formula, symmetry, case, method, result
plutonium monosulfide(0001) surface, R-3m, terminated by a half-occupied layer of Pu over S, DFT-r2SCAN, tensile surface stress averaged over directions -0.3 N/m
K2NiF4-type calcium orthogermanate, I4/mmm, germanium self-interstitial (Ge_{i}), r2SCAN with HSE06 band edges, emission width at 300 K (hole capture at charge -1) 0.70 eV
tungsten sulfoselenide, P-6m2, sulfur-site vacancy (V_{S}), r2SCAN+rVV10 with HSE06 band edges, unpaired electrons (charge 0) 0.00; unpaired electrons (charge -1) 1
bismuth disulfide, P2_1, -, r2SCAN+rVV10, layer electron affinity 3.32 eV; layer thickness between outermost nuclei 2.61 Å; layer spacing in the crystal 5.08 Å; shortest contact between layers 3.04 Å